Calculated properties

| crystal | symmetry | system | method | result |
|---|---|---|---|---|
| BaMg3Au | P21/m | - | r2SCAN | main component V_zz of the EFG tensor at Ba -4.98 ×10²¹ V/m²; electric field gradient asymmetry η at the barium nucleus 0.07; absolute value of the nuclear quadrupole coupling constant of barium 28.4 MHz; frequency of the uppermost Ba NQR line 14.2 MHz |
| hexagonal Nb₄C₂SbS | P-6m2 | - | r2SCAN | reflectance at 450 nm 47 %; reflectance at 550 nm 57 %; reflectance at 633 nm 62 %; reflectance at 650 nm 64 % |
| Ba2SrBiO6 | P-31c | - | r2SCAN | Drude plasma energy ħΩ_p 0.72 eV; √⟨v_F²⟩ 0.79 ×10⁵ m/s; λ × ρ_0 85.6 ×10⁻¹⁶ Ω m²; ω_p,min 0.58 eV; largest principal value of ω_p 0.94 eV; ρλ along the most favorable axis 53.7 ×10⁻¹⁶ Ω m² |
| Pr7Co6Al7 | P4/mbm | - | r2SCAN | maximum atomic-sphere spin moment excluding 4f moments 1.28 Bohr magnetons; min E(other magnetic orders) − min E(altermagnetic orders) -15 meV per magnetic atom |
| orthorhombic GaRu₂Sc₂ | Immm | - | r2SCAN | absolute value of the nuclear quadrupole coupling constant of ruthenium 101 MHz; frequency of the uppermost Ru NQR line 29.9 MHz; main component V_zz of the EFG tensor at Ga 14.2 ×10²¹ V/m²; electric field gradient asymmetry η at the gallium nucleus 0.61; absolute value of the nuclear quadrupole coupling constant of gallium 58.6 MHz; frequency of the uppermost Ga NQR line 31.1 MHz |
| tetragonal AlCuAg₂Te₄ | I-4 | - | r²SCAN+rVV10 | small-sphere absorption in water over the 400–700 nm range 6.2 μm²/μm³; small-sphere absorption in water over the 700–1350 nm range 30 μm²/μm³ |
| Rb2Cd2Po2S | C2/m | - | r²SCAN+rVV10 | main component V_zz of the EFG tensor at Rb 3.91 ×10²¹ V/m²; electric field gradient asymmetry η at the rubidium nucleus 0.24; absolute value of the nuclear quadrupole coupling constant of rubidium 12.6 MHz; frequency of the uppermost Rb NQR line 6.36 MHz; main component V_zz of the EFG tensor at Cd -5.01 ×10²¹ V/m²; electric field gradient asymmetry η at the cadmium nucleus 0.48 |
| tetragonal SnRh₄Ca₂Sb₃ | P-4m2 | 121Sb Mössbauer spectroscopy | r2SCAN | ⟨δ⟩ relative to InSb 1.92 mm/s |
| monoclinic CuYCaS₃ | P2₁/m | - | HSE06 | calculated energy gap 1.57 eV |
| Hg3OsF6 | C2/m | - | r²SCAN+rVV10 | DOS at the Fermi level 0.091 per eV per atom |
| triclinic Ti₁₁O₁₄ | P-1 | - | r²SCAN+U | Bader volume averaged over Ti sites 8.5 Å^3; Bader volume averaged over O sites 12.1 Å^3 |
| rhombohedral In₂PmKI₆ | R3 | - | r²SCAN+rVV10 | electron effective mass m_n* (density of states) 4.6 m₀; electron effective density of states (Nc) at 300 K 2.5e+20 per cm³; energy distance from the lowest conduction band to the next 0.00 eV; hole effective mass m_h* 1.0 m₀; hole density-of-states effective mass 1.0 m₀; valence-band effective DOS at 300 K 2.5e+19 per cm³ |